When Ti3GeN4O2 (P1) is calculated with DFT-HSE06, the ΔE_f is -1.60 eV/atom.

When CaAsH (P21/m) is calculated with DFT-HSE06, the density is 3.348 g/cm3, the average nearest-neighbor distance is 1.894 Å, the unit cell dimension a is 4.160 Å, the cell parameter along the b axis is 4.546 Å, the c is 6.142 Å and the conventional unit-cell parameter β is 97.83 degrees.

When Ti2NbMoN2 (Imm2) is calculated with PET-OMAD-S (machine-learned potential) (remark: without LO-TO splitting), the maximum zone-center phonon frequency (no LO-TO splitting) is 674 cm-1.

When ZnCd2O3 (Cc) is calculated with TM (remark: doubtful: it includes the strain energy of another functional's geometry), the ΔE_f is -1.13 eV/atom.

When BeZn5SSe5 (Pm) (under 1 GPa pressure) is calculated with DFT-r2SCAN, the softest optical mode frequency at q = 0 (negative if unstable) is 50.94 cm-1, the average electronic part of the relative permittivity is 6.098 and the direction-averaged n(0) is 2.470.

When La7In (Fm-3m) is calculated with mBEEF, the electronic density of states near the Fermi level (within about 0.2 eV) is 1.309 states/eV per atom.

We ran DFT-PBEsol on MoMn2Pt (P4/mmm) (using the CrMn2Pt cell parameters) and found that its magnetic moment is 0.40 μ_B/atom.

When BaAsF (Cmcm) (-1% isotropic strain within the (001) plane) is calculated with rev-vdW-DF2, the calculated bandgap energy is 0.00 eV.

When AgSbS (C2/m) (under 3 GPa pressure) is calculated with PET-MAD-S 1.6+D3(BJ) (machine-learned potential), the cell volume per atom is 21.9 Å^3/atom.

We ran DFT-r2SCAN on V2S3 (R-3c) (under 2 GPa pressure) and found that its relative volume change is -1.501 %.

We ran PET-MAD-S 1.6 (machine-learned potential) on LN-type ZnTiO3 (+1.6% [1-100] uniaxial strain) and found that its cell volume per atom is 10.3 Å^3/atom.

We ran DFT-r2SCAN on ordered ZnSe0.125Te0.875 (P3m1) (-2% isotropic strain within the (10-10) plane) (remark: without LO-TO splitting) and found that its maximum zone-center phonon frequency (no LO-TO splitting) is 232 cm-1.

We ran DFT-PBEsol on Cd2GeSiAs4 (I-4) (at 3 GPa) (remark: without LO-TO splitting) and found that its maximum zone-center phonon frequency (no LO-TO splitting) is 393 cm-1.

When ordered Zr0.5Ti0.5ZnSi2 (P4mm) is calculated with DFT-PBEsol (remark: without LO-TO splitting), the maximum zone-center phonon frequency (no LO-TO splitting) is 363 cm-1.

When W2RuPt (P4/mmm) is calculated with SOGGA (remark: without LO-TO splitting), the maximum zone-center phonon frequency (no LO-TO splitting) is 220 cm-1.

We ran MGGAC on ordered Mg0.5Cd0.5In2O4 (F-43m) (remark: doubtful) and found that its orientationally averaged effective hole mass (harmonic average) is 4.070 m₀.